We ran HSE06 on the Vac_W^× defect (next to 6 S) in W2S3Se in P3m1, no. 156 (+1% biaxial strain in the (0001) plane, 24-atom supercell) (remark: doubtful) and found that its cell spin magnetic moment is 0.000 Bohr magnetons.